Simulation summary

formula & space group & method & result \\
\hline
Ti5CrFe4 & P4/mmm & r2SCAN meta-GGA & number of 3d electrons per titanium atom in filled states 2.9; mean energy of the filled titanium 3d states measured from the Fermi level -2.13 eV; number of 3d electrons per chromium atom in filled states 5.2; mean energy of the filled chromium 3d states measured from the Fermi level -1.59 eV; number of 3d electrons per iron atom in filled states 7.0; mean energy of the filled iron 3d states measured from the Fermi level -1.89 eV \\
Mn3O4F2 & P-1 & r2SCAN+U & bulk modulus K 175 GPa \\
CaRhZn & Pnma & r2SCAN meta-GGA & mean Bader charge on calcium atoms 1.35 e; mean Bader charge on rhodium atoms -1.22 e; mean Bader charge on zinc atoms -0.12 e \\
VMn2Fe5 & I4/mmm & r2SCAN meta-GGA & absorptive part of the interband relative permittivity at 3 eV 19; absorptive part of the interband relative permittivity at 5 eV 8.3 \\